DFT results

the aqueous-phase hydrolysis of the Si-C linkage by H3O⁺ in the Si(CH3)(OH)2-CH3 cluster representing a low-κ organosilicate dielectric (explicit solvation by 3 extra waters, 1 molar etchant, dissociative channel) was studied in PBE0-D3(BJ)/SMD//B3LYP-D4 (remark: this method missed its lab check; probably too high, as the hydronium must stay beside the bond), where its ΔG‡ at 25 °C (maximum rise in G from the reactants or any prior minimum) equals 153.0 kJ mol⁻¹ and its log₁₀(k_TST/s⁻¹) per bond (25 °C, [etchant] = 1 M) equals -14.0. the aqueous oxidation of the Si-Sb bond of Si(OH)3-SbH2 (a cluster model of antimony-doped silicon) by peracetic acid (microsolvated by 3 additional H2O, etchant at 1 M, multistep oxidative route, not the lowest identified) was studied in r²SCAN-D4/SMD//B3LYP-D4 (remark: this method missed its lab check), where its ΔG‡ at 25 °C (maximum rise in G from the reactants or any prior minimum) equals 59.0 kJ mol⁻¹. water-induced Al–N bond scission in aqueous Al(OH)F(H2O)-NHAl(OH)2(H2O) (a molecular model of AlN) (hydrolysis pathway, in pure water, 3 extra water molecules treated explicitly) was studied in ωB97M-V/C-PCM//B3LYP-D4 (remark: this method missed its lab check; the metal has fewer neighbors than in many solids, so may react far more easily than its film; the metal may hold too few waters; ωB97M-V's barriers on metals are below measured ones; forms with a further bridge, which can be much lower, were left out), where its ΔG‡ at 25 °C (maximum rise in G from the reactants or any prior minimum) equals 50.0 kJ mol⁻¹ and its log10 of the reaction rate per bond in 1/s from the Eyring equation for pure water at 25 °C equals 4.0. Within r²SCAN-D4/SMD//B3LYP-D4, the aqueous oxidation of the Ge-Si bond of Ge(OH)2-Si on an edge of a ten-atom cage cut from silicon and capped with H, as on a (100) face, with Si elsewhere (a cluster model of SiGe) by HO2⁻ (stepwise oxidation mechanism, 3 additional explicit waters, etchant concentration 1 mol/L) (remark: this method missed its lab check; ωB97M-V's barriers for Ge and SiGe are far above those from measured etch rates) is found to have a ΔG‡ at 25 °C (maximum rise in G from the reactants or any prior minimum) of 28.8 kJ mol⁻¹ and a log₁₀(k_TST/s⁻¹) per bond (25 °C, [etchant] = 1 M) of 7.8. HF2⁻(aq) with NH4⁺(aq) cleaving the Si-Si bond of SiH(OH)-Si on an edge of a ten-atom silicon cluster capped with H modelling a (100) surface (extra explicit H2O: 3, etchant: 1 mol/L, preassociated, mechanism: associative) was studied in PBE0-D3(BJ)/SMD//B3LYP-D4 (remark: this method missed its lab check), where its ΔG‡ at 25 °C (maximum rise in G from the reactants or any prior minimum) equals 66.6 kJ mol⁻¹ and its log10 of the Eyring rate constant per bond (s⁻¹) at 25 °C and 1 M preassociated etchant equals 1.1. Within LC-ωPBE-D3(BJ)/SMD//B3LYP-D4, the HF-induced Si-Si cleavage of the SiGe model cluster SiF3-Si(SiH3)(GeH3)2 in water (3 additional explicit H₂O, etchant at 1 mol L⁻¹, associative reaction path) (remark: this method missed its lab check; B3LYP-D4 and ωB97M-V disagree, so the saddle may be misplaced; a lower path may exist) is found to have a ΔG‡ at 25 °C (maximum rise in G from the reactants or any prior minimum) of 104.8 kJ mol⁻¹ and a log₁₀(k_TST/s⁻¹) per bond (25 °C, [etchant] = 1 M) of -5.6. Within r²SCAN-D4/SMD//B3LYP-D4, Si–Si bond breaking by HF attack on SiH(SiH3)2-SiH3 in water (cluster model for Si) (2 additional explicit waters, etchant concentration 1 mol/L, associative mechanism, alternative to the lowest-energy path located) (remark: this method missed its lab check) is found to have a ΔG‡ at 25 °C (maximum rise in G from the reactants or any prior minimum) of 133.3 kJ mol⁻¹. Within PBE0-D3(BJ)/SMD//B3LYP-D4, the aqueous GaCl2(H2O)-SbH2 + HCl reaction (Ga–Sb cleavage, GaSb cluster model) (3 further explicit waters, etchant at 1 mol/L, its parts already together, a second alternative to the lowest path found, a path on which the metal first binds the new group) (remark: this method missed its lab check; the vibrations don't confirm a saddle; the metal has fewer neighbors than in many solids, so may react far more easily than its film; the metal may hold too few waters; ωB97M-V's barriers on metals are below measured ones) is found to have a ΔG‡ at 25 °C (maximum rise in G from the reactants or any prior minimum) of 73.2 kJ mol⁻¹. Within LC-ωPBE-D3(BJ)/SMD//B3LYP-D4, the aqueous oxidation of the Ge-Si bond of GeH2(SiH3)-SiH3 (a cluster model of SiGe) by H2O2 (6 further explicit waters, etchant at 1 mol/L, multistep oxidation) (remark: this method missed its lab check; a lower path may exist; ωB97M-V's barriers for Ge and SiGe are far above those from measured etch rates) is found to have a ΔG‡ at 25 °C (maximum rise in G from the reactants or any prior minimum) of 149.9 kJ mol⁻¹ and a log₁₀(k_TST/s⁻¹) per bond (25 °C, [etchant] = 1 M) of -13.5. cleavage of the Si–Sb bond between SiF3 and SbH2 by HF2⁻ (aq), cluster model of antimony-doped Si (3 additional explicit H₂O, etchant at 1 mol L⁻¹, associative reaction path) was studied in ωB97M-V/SMD//B3LYP-D4 (remark: this method missed its lab check), where its ΔG‡ at 25 °C (maximum rise in G from the reactants or any prior minimum) equals 25.4 kJ mol⁻¹, its log₁₀(k_TST/s⁻¹) per bond (25 °C, [etchant] = 1 M) equals 8.3 and its dilute-limit log k at 25 °C (k = second-order Eyring rate constant per bond in M⁻¹ s⁻¹) equals 8.3. Within r²SCAN-D4/SMD//B3LYP-D4, the aqueous cleavage of the Si-N bond of Si(OSiH3)2(NH2)-NHSiH3 (a cluster model of silicon oxynitride) by HF with H3PO4 (3 further explicit waters, etchant at 1 mol/L, its parts already together, an alternative to the lowest path found, associative path) (remark: this method missed its lab check; a structure keeps a stray imaginary mode; ωB97M-V's Si-N barriers are far below those from measured etch rates) is found to have a ΔG‡ at 25 °C (maximum rise in G from the reactants or any prior minimum) of 70.5 kJ mol⁻¹. the aqueous SiF3-OSiH3 + H3PO4 reaction (Si–O cleavage, SiO2 cluster model) (4 additional explicit H₂O, etchant at 1 mol L⁻¹, associative reaction path) was studied in ωB97M-V/SMD//B3LYP-D4 (remark: this method missed its lab check), where its ΔG‡ at 25 °C (maximum rise in G from the reactants or any prior minimum) equals 38.5 kJ mol⁻¹, its log₁₀(k_TST/s⁻¹) per bond (25 °C, [etchant] = 1 M) equals 6.0 and its dilute-limit log k at 25 °C (k = second-order Eyring rate constant per bond in M⁻¹ s⁻¹) equals 6.0. aqueous-phase scission of the germanium–oxygen bond in Ge(OH)3-OGe(OH)3 (a molecular model for GeO2) by the F⁻ ion (4 additional explicit H₂O, etchant at 1 mol L⁻¹, associative reaction path) was studied in LC-ωPBE-D3(BJ)/SMD//B3LYP-D4 (remark: this method missed its lab check), where its ΔG‡ at 25 °C (maximum rise in G from the reactants or any prior minimum) equals 60.5 kJ mol⁻¹ and its log₁₀(k_TST/s⁻¹) per bond (25 °C, [etchant] = 1 M) equals 2.2. Within LC-ωPBE-D3(BJ)/SMD//B3LYP-D4, Si–N bond cleavage in the silicon nitride cluster model Si(OH)F2-NHSiH3 by HF with H3PO4 in aqueous solution (extra explicit H2O: 3, etchant: 1 mol/L, preassociated, mechanism: associative) (remark: this method missed its lab check; ωB97M-V's Si-N barriers are far below those from measured etch rates) is found to have a ΔG‡ at 25 °C (maximum rise in G from the reactants or any prior minimum) of 38.2 kJ mol⁻¹ and a log10 of the Eyring rate constant per bond (s⁻¹) at 25 °C and 1 M preassociated etchant of 6.1. Within ωB97M-V/C-PCM//B3LYP-D4, attack of H2O2 on the oxidized tin nitride surface model SnF3-NHSn(OH)3 in water that cleaves Sn–N and leaves O–O intact (microsolvated by 3 extra waters, 1 mol/L etchant, metal binds the entering ligand first) (remark: this method missed its lab check; the metal has fewer neighbors than in many solids, so may react far more easily than its film; the metal may hold too few waters; ωB97M-V's barriers on metals are below measured ones; forms with a further bridge, which can be much lower, were left out) is found to have a ΔG‡ at 25 °C (maximum rise in G from the reactants or any prior minimum) of 86.6 kJ mol⁻¹ and a log₁₀(k_TST/s⁻¹) per bond (25 °C, [etchant] = 1 M) of -2.4. the SiH3-GeH3 + OH⁻ + N(CH3)4⁺ reaction (aqueous, Si-Ge cleavage, SiGe cluster model) (extra explicit H2O: 3, etchant: 1 mol/L, preassociated, mechanism: associative) was studied in ωB97M-V/C-PCM//B3LYP-D4 (remark: this method missed its lab check; ωB97M-V's barriers for Ge and SiGe are far above those from measured etch rates), where its ΔG‡ at 25 °C (maximum rise in G from the reactants or any prior minimum) equals 39.2 kJ mol⁻¹ and its log10 of the Eyring rate constant per bond (s⁻¹) at 25 °C and 1 M preassociated etchant equals 5.9. the reaction of SiF3-PH2 (a cluster model of phosphorus-doped silicon) with water in aqueous solution that cleaves the Si-P bond (in neat water with 3 additional explicit waters, associative route) was studied in LC-ωPBE-D3(BJ)/SMD//B3LYP-D4 (remark: this method missed its lab check), where its ΔG‡ at 25 °C (maximum rise in G from the reactants or any prior minimum) equals 31.7 kJ mol⁻¹ and its log10 of the reaction rate per bond in 1/s from the Eyring equation for pure water at 25 °C equals 7.2. Within PBE0-D3(BJ)/SMD//B3LYP-D4, water-induced Al–N bond scission in aqueous Al(OH)2(H2O)-NHAl(OH)2(H2O) (a molecular model of AlN) (hydrolysis pathway, in pure water, 3 extra water molecules treated explicitly) (remark: this method missed its lab check; the metal has fewer neighbors than in many solids, so may react far more easily than its film; the metal may hold too few waters; ωB97M-V's barriers on metals are below measured ones; forms with a further bridge, which can be much lower, were left out) is found to have a ΔG‡ at 25 °C (maximum rise in G from the reactants or any prior minimum) of 50.9 kJ mol⁻¹ and a log10 of the reaction rate per bond in 1/s from the Eyring equation for pure water at 25 °C of 3.9. Within ωB97M-V/SMD//B3LYP-D4, Si–Si oxidation by ClO⁻(aq) in silicon modeled as the Si(SiH3)(OH)2-SiH3 cluster (microsolvated by 3 additional H2O, etchant at 1 M, multistep oxidative route, not the lowest identified) (remark: this method missed its lab check; only the oxidant's O transfer was searched, and its Cl transfer may be much faster) is found to have a ΔG‡ at 25 °C (maximum rise in G from the reactants or any prior minimum) of 41.6 kJ mol⁻¹. Within ωB97M-V/C-PCM//B3LYP-D4, the aqueous oxidation of the Cd-Te bond of Cd(OH)(H2O)2-TeH (a cluster model of CdTe) by H2O2 (3 further explicit waters, etchant at 1 mol/L, an alternative to the lowest path found, multistep oxidation) (remark: this method missed its lab check; probably too high, as this functional overestimates saddles with a long O-O bond; the metal has fewer neighbors than in many solids, so may react far more easily than its film; the metal may hold too few waters; ωB97M-V's barriers on metals are below measured ones) is found to have a ΔG‡ at 25 °C (maximum rise in G from the reactants or any prior minimum) of 109.4 kJ mol⁻¹. the aqueous cleavage of the Ti-O bond of Ti(OH)3-OTi(OH)3 (a cluster model of TiO2) by HF2⁻ with NH4⁺ (3 further explicit waters, etchant at 1 mol/L, its parts already together, a path on which the metal first binds the new group) was studied in ωB97M-V/C-PCM//B3LYP-D4 (remark: this method missed its lab check; B3LYP-D4 and ωB97M-V disagree, so the saddle may be misplaced; the metal has fewer neighbors than in many solids, so may react far more easily than its film; the metal may hold too few waters; ωB97M-V's barriers on metals are below measured ones; forms with a further bridge, which can be much lower, were left out), where its ΔG‡ at 25 °C (maximum rise in G from the reactants or any prior minimum) equals 73.5 kJ mol⁻¹ and its log10 of the Eyring rate constant per bond (s⁻¹) at 25 °C and 1 M preassociated etchant equals -0.1. acidic Sc–N hydrolysis (cluster: ScF2(H2O)-NHSc(OH)2(H2O), model for: ScN, etchant: aq. H3O⁺) (hydrolytic pathway, 1 M etchant, 3 added explicit waters) was studied in LC-ωPBE-D3(BJ)/SMD//B3LYP-D4 (remark: this method missed its lab check; the metal has fewer neighbors than in many solids, so may react far more easily than its film; the metal may hold too few waters; ωB97M-V's barriers on metals are below measured ones; forms with a further bridge, which can be much lower, were left out), where its ΔG‡ at 25 °C (maximum rise in G from the reactants or any prior minimum) equals 56.7 kJ mol⁻¹ and its log₁₀(k_TST/s⁻¹) per bond (25 °C, [etchant] = 1 M) equals 2.9. Within ωB97M-V/C-PCM//B3LYP-D4, Si–Ge bond cleavage in Si(OH)2F-GeH3 (a cluster model of SiGe) by HF2⁻ in aqueous solution (3 additional explicit H₂O, etchant at 1 mol L⁻¹, associative reaction path) (remark: this method missed its lab check; ωB97M-V's barriers for Ge and SiGe are far above those from measured etch rates) is found to have a ΔG‡ at 25 °C (maximum rise in G from the reactants or any prior minimum) of 36.5 kJ mol⁻¹ and a log₁₀(k_TST/s⁻¹) per bond (25 °C, [etchant] = 1 M) of 6.4. Within ωB97M-V/SMD//B3LYP-D4, the aqueous cleavage of the Si-O bond of Si(CH3)2(OH)-OH (a cluster model of a low-k organosilicate) by acid hydrolysis with H3O⁺ (3 further explicit waters, etchant at 1 mol/L, associative path) (remark: this method missed its lab check; probably too high, as the hydronium must stay beside the bond) is found to have a ΔG‡ at 25 °C (maximum rise in G from the reactants or any prior minimum) of 73.8 kJ mol⁻¹, a log₁₀(k_TST/s⁻¹) per bond (25 °C, [etchant] = 1 M) of -0.1 and a dilute-limit log k at 25 °C (k = second-order Eyring rate constant per bond in M⁻¹ s⁻¹) of -0.1.